DFT results

Formula	Symmetry	Case	Method	Remark	Result
Gd<sub>2</sub>W<sub>4</sub>O<sub>15</sub>(010) surface	P2<sub>1</sub>/c	outermost layer half a plane of O, subsurface O, O, W, O, half a plane of O and W	r2SCAN meta-GGA	-	outward displacement of the outermost O atoms relative to the slab centre 0.21 Å
Bi4Ge3O12	I-43d	Sb on Ge's site	DD-RSH-CAM	-	(-1/+1) CTL above the VBM 3.60 eV; (-1/+1) CTL below the CBM 2.49 eV
chalcostibite CuSbS2	Pnma	Te on Sb's site	r²SCAN+rVV10 with HSE06 band edges	further charges may be stable	(-1/+1) CTL above the VBM 0.92 eV; (-1/+1) CTL below the CBM 0.69 eV
silver tetrachloroaurate	C2/c	Ag-on-Au antisite defect (AgAu)	r²SCAN+rVV10 with HSE06 band edges	further charges may be stable	number of unpaired spins in charge state 0 0.00; number of unpaired spins in charge state -1 1
cubic Y2O3	Ia-3	Ge on Y's site next to interstitial O	r2SCAN meta-GGA	-	(+1/+2) CTL above the VBM 0.02 eV
Ca<sub>3</sub>Ga<sub>2</sub>O<sub>6</sub>(001) surface	I4/mmm	outermost layer O, subsurface Ca	r2SCAN meta-GGA	-	specific surface energy 1.05 J m⁻²
c-Zr3N4	I-43d	N vacancy, in equilibrium with the phases into which the crystal would decompose	r²SCAN with HSE06 band edges	further charges may be stable	E<sub>form</sub> (E<sub>F</sub> at midgap) 1.87 eV
Bi2Ge2O7	C2/m	(110) surface, ending in O over O and Bi	r2SCAN meta-GGA	-	outward displacement of the outermost O atoms relative to the slab centre -0.79 Å